Compound	Symmetry	Method	Result
Cd2ZrSnO6	R3	r2SCAN	mass per unit volume 6.95 g/cm^3; energy above the lowest-energy combination of other phases 32 meV/atom; cohesive energy 4.99 eV per atom
AlPt₂Y	R3̄m	r2SCAN	mass per unit volume 11.01 g/cm^3; cohesive energy 5.96 eV per atom; N(E_F) 0.497 per eV per atom
BaSrBe₂O₇B₂	P312	r2SCAN+rVV10	mass per unit volume 4.15 g/cm^3; cohesive energy 6.48 eV per atom
Y2MnTe4	Fd-3m	PBE	mass per unit volume 5.12 g/cm^3; energy above the lowest-energy combination of other phases 38 meV/atom; cohesive energy 4.17 eV per atom
SrFe2Si2O8	P1	r2SCAN+U	mass per unit volume 3.61 g/cm^3
Mn4CuAl3	I4/mmm	r2SCAN	mass per unit volume 5.64 g/cm^3; energy above the lowest-energy combination of other phases 53 meV/atom; cohesive energy 3.66 eV per atom; N(E_F) 0.56 per eV per atom
MnCr2O5	C2/c	r2SCAN	mass per unit volume 5.12 g/cm^3; cohesive energy 5.29 eV per atom
La4Al5Si3H4	P1	r2SCAN	mass per unit volume 4.52 g/cm^3; cohesive energy 4.13 eV per atom; N(E_F) 0.403 per eV per atom